DFT (PBEsol) run on rutile SnO2(001) surface (P42/mnm), 8.0 Å thin film finished: mean distance to the nearest neighbour = 2.006 Å, distance between the film's outermost nuclei = 6.646 Å, shortest distance between two atoms = 1.965 Å
PBE+D3(BJ) run on ordered W0.5Mo0.5S2 (C2/m), two-dimensional structure, 3L finished: mean distance to the nearest neighbour = 2.403 Å, height between the outermost atoms = 15.29 Å, mean spacing of the layers = 6.072 Å
DFT (PBE) run on GaAlO3(11-20) surface (R-3), 9.9 Å thin film finished: mean distance to the nearest neighbour = 1.864 Å, distance between the film's outermost nuclei = 9.434 Å, shortest distance between two atoms = 1.767 Å
PBE+D3(BJ) run on SnCuO2 (P4mm), two-dimensional structure, 2L finished: mean distance to the nearest neighbour = 2.025 Å, height between the outermost atoms = 5.914 Å, mean spacing of the layers = 4.352 Å